gaseous Pt(CO)3(SMe2), name: tricarbonyl(dimethyl sulfide)platinum
functional: binary-encounter-Bethe (BEB) theory on Hartree-Fock orbitals with an ωB97M-V threshold
remark: not checked against measurements
maximum total electron ionization cross section σ_max: 22.3 Å²
electron kinetic energy at the ionisation cross-section peak (E_peak): 82 eV

gas-phase ligand exchange Pt(MeCp)(CH3)3 + SiH(CH3)3 → PtH(MeCp)(CH3)2 + Si(CH3)4
functional: transition-state theory with Eckart tunneling on ωB97M-V//ωB97X-D3(BJ)
remark: not checked against measurements; part of the path wasn't followed, so the barrier may be higher; a far lower saddle may exist; another path may be far faster
log10(k_∞/k_coll) at 100 °C: -32.3
log10(k_∞/k_coll) at 200 °C: -27.0
log10(k_∞/k_coll) at 300 °C: -23.5
log10(k_∞/k_coll) at 400 °C: -21.0

alpha-Al2O3 (R-3c), Sc on Al's site, net spin 0 μB at charge 0 and 1 μB at charge -1
functional: HSE06 hybrid DFT
remark: such energies were too low in their lab check
vertical absorption energy for exciting an electron from the defect at charge -1 to the conduction band: 1.61 eV
vertical optical emission energy, defect to valence band, charge -1 before capture: 6.51 eV

wurtzite GaN (No. 186), defect pair of a Mg-on-Ga substitution and a Ga vacancy defect, net spin moment: 2 μB for charge -2, 1 μB for charge -3
functional: DD-r2SCAN + one-dimensional multiphonon theory with HSE06 coupling
remark: the pair isn't bound at some charges; such values missed their lab check badly, and real capture can be far faster
direct non-radiative multiphonon capture cross-section for electrons at room temperature, defect initially in charge state -2: 3.3e-21 cm²